DFT results

Within AMSET without the carriers' screening of phonons (r2SCAN's bands fitted to HSE06's, with spin-orbit coupling), ordered CdSe0.2S0.8 (space group R3m, rhombohedral) is found to have a relative contribution of polar optical phonons to electron scattering in the pure crystal at 900 K of 96 %, an n-type power factor anisotropy at 900 K (AMSET, best-axis peak over worst-axis value at the same doping) of 1.1, an n-type PF_max at 900 K (AMSET, best axis) of 4.5 μW/(cm K²), an AMSET n-type conductivity at 900 K for n = 10¹⁹ cm⁻³ of 76 S/cm and an AMSET carrier mobility at an n-type doping level of 10¹⁹ cm⁻³ and T = 900 K of 48 cm² V⁻¹ s⁻¹.

Within AMSET without the carriers' screening of phonons (r2SCAN's bands fitted to HSE06's, without spin-orbit coupling), CdAlBiTe (space group R3m, rhombohedral) (temperature: 900, bands: hse06, carriers: electrons, doping: 19) is found to have a relative contribution of polar optical phonons to electron scattering in the pure crystal at 900 K of 89 %, an intrinsic electron–polar-phonon scattering rate at 900 K of 25.0 per ps and an n-type Seebeck coefficient S (10¹⁹ cm⁻³, 900 K, AMSET) of -106 μV/K.

Within AMSET without the carriers' screening of phonons (r2SCAN's bands fitted to HSE06's, with spin-orbit coupling), ordered InSe0.75S0.25 (space group P6_3mc, hexagonal) is found to have a relative contribution of polar optical phonons to electron scattering in the pure crystal at 900 K of 93 %, an n-type power factor anisotropy at 900 K (AMSET, best-axis peak over worst-axis value at the same doping) of 1.3, an n-type PF_max at 900 K (AMSET, best axis) of 5.4 μW/(cm K²), an AMSET n-type conductivity at 900 K for n = 10¹⁹ cm⁻³ of 122 S/cm and an AMSET carrier mobility at an n-type doping level of 10¹⁹ cm⁻³ and T = 900 K of 76 cm² V⁻¹ s⁻¹.

Tl2HgSnTe4 (space group I-42m, tetragonal) was studied in AMSET without the carriers' screening of phonons (r2SCAN's bands fitted to HSE06's, with spin-orbit coupling), where its relative contribution of polar optical phonons to electron scattering in the pure crystal at 900 K equals 97 %, its n-type power factor anisotropy at 900 K (AMSET, best-axis peak over worst-axis value at the same doping) equals 1.4, its n-type PF_max at 900 K (AMSET, best axis) equals 18.9 μW/(cm K²), its AMSET n-type conductivity at 900 K for n = 10¹⁹ cm⁻³ equals 84 S/cm and its AMSET carrier mobility at an n-type doping level of 10¹⁹ cm⁻³ and T = 900 K equals 46 cm² V⁻¹ s⁻¹.

palmierite-type barium orthovanadate was studied in AMSET without the carriers' screening of phonons (r2SCAN's bands fitted to HSE06's, with spin-orbit coupling), where its relative contribution of polar optical phonons to electron scattering in the pure crystal at 900 K equals 100 %, its n-type power factor anisotropy at 900 K (AMSET, best-axis peak over worst-axis value at the same doping) equals 1.3, its n-type PF_max at 900 K (AMSET, best axis) equals 1.0 μW/(cm K²), its AMSET n-type conductivity at 900 K for n = 10¹⁹ cm⁻³ equals 0.00 S/cm and its AMSET carrier mobility at an n-type doping level of 10¹⁹ cm⁻³ and T = 900 K equals 0.0 cm² V⁻¹ s⁻¹.

Within r²SCAN, Mg2Ge2As3P (space group C2, monoclinic) (temperature: 900, carriers: electrons, doping: 19) is found to have a relative contribution of polar optical phonons to electron scattering in the pure crystal at 900 K of 82 %, an intrinsic electron–polar-phonon scattering rate at 900 K of 74.9 per ps, an AMSET n-type conductivity at 900 K for n = 10¹⁹ cm⁻³ of 41 S/cm, a conduction-band deformation potential of 4.5 eV, a clamped-ion permittivity ε_∞ used for AMSET transport calculations of 9.6 and a low-frequency dielectric constant used as input to AMSET of 11.7.

AgZn2InS4 (space group I-42m, tetragonal) was studied in AMSET without the carriers' screening of phonons (r2SCAN's bands fitted to HSE06's, with spin-orbit coupling), where its relative contribution of polar optical phonons to electron scattering in the pure crystal at 900 K equals 95 %, its n-type power factor anisotropy at 900 K (AMSET, best-axis peak over worst-axis value at the same doping) equals 1.0, its n-type PF_max at 900 K (AMSET, best axis) equals 4.7 μW/(cm K²), its AMSET n-type conductivity at 900 K for n = 10¹⁹ cm⁻³ equals 72 S/cm and its AMSET carrier mobility at an n-type doping level of 10¹⁹ cm⁻³ and T = 900 K equals 45 cm² V⁻¹ s⁻¹.

Within AMSET without the carriers' screening of phonons (r2SCAN's bands fitted to HSE06's, with spin-orbit coupling), CuCdGaS3 (space group Cm, monoclinic) is found to have a relative contribution of polar optical phonons to electron scattering in the pure crystal at 900 K of 94 %, an n-type power factor anisotropy at 900 K (AMSET, best-axis peak over worst-axis value at the same doping) of 1.6, an n-type PF_max at 900 K (AMSET, best axis) of 7.2 μW/(cm K²), an AMSET n-type conductivity at 900 K for n = 10¹⁹ cm⁻³ of 91 S/cm and an AMSET carrier mobility at an n-type doping level of 10¹⁹ cm⁻³ and T = 900 K of 57 cm² V⁻¹ s⁻¹.